Calculated properties

Compound, Symmetry, Case, Functional, Remark, Result
amorphous InGaZnO₄ generated with a cooling rate of 270 K/ps, -, "O atom (bonded to 2 Ga and 1 Zn; 3.54 Å from the defect) at interstitial H (charge +1; as a hydroxyl; nearest metals Ga at 2.3 Å, Ga at 2.7 Å, Zn at 2.7 Å, In at 2.8 Å and Zn at 3.0 Å)", r²SCAN, such values missed their lab check; a learned potential made the glass, NQCC C_Q for ¹⁷O 5.03 MHz; quadrupolar asymmetry parameter η_Q 0.19
rhombohedral Pd3 S2 Tl2, "R-3m, rhombohedral", r2SCAN-optimized geometry, r²SCAN, -, "resistivity–mean free path product for transport along a, constant-λ approximation 24.8 ×10⁻¹⁶ Ω m²; product of bulk resistivity and electron mean free path for current along c, with constant mean free path 24.0 ×10⁻¹⁶ Ω m²; resistivity-mean free path product ρλ in the constant-λ approximation (from the orientationally averaged conductivity) 24.5 ×10⁻¹⁶ Ω m²"